{"compound": "ordered Hf0.5Zr0.5O2", "space_group": "Pc, no. 7", "system": "tungsten–carbon complex (W_Hf–C_O), polar orthorhombic phase, Hf and Zr in alternate (001) planes, charge -1, spin 1/2, on the O site with 1 Hf and 2 Zr at a mean 2.11 Å, about C1 symmetry, nucleus: Zr with 7 O at 2.04 to 2.24 Å, 3.41 Å from the atom with the most spin", "method": "HSE06", "remark": "hardly checked against measurements for such a metal; the isotropic part is numerically unsure by about 3 MHz; the isotropic part lacks core polarization", "A(⁹¹Zr) principal value (smallest in magnitude) [MHz]": -12.2, "⁹¹Zr principal hyperfine coupling constant of intermediate magnitude [MHz]": -13.7, "⁹¹Zr hyperfine interaction tensor eigenvalue of greatest magnitude [MHz]": -14.4}
{"compound": "monoclinic ZrO2", "space_group": "P2_1/c, no. 14", "system": "silicon–magnesium complex (Si_Zr–Mg_Zr), charge -1, spin 1/2, about C1 symmetry, nucleus: Zr with 7 O at 2.09 to 2.19 Å, 2.09 Å from the atom with the most spin", "method": "HSE06", "remark": "this charge is never the stable one; the isotropic part is numerically unsure by about 3 MHz; the isotropic part lacks core polarization", "A(⁹¹Zr) principal value (smallest in magnitude) [MHz]": 12.6, "⁹¹Zr principal hyperfine coupling constant of intermediate magnitude [MHz]": 12.9, "⁹¹Zr hyperfine interaction tensor eigenvalue of greatest magnitude [MHz]": 14.2}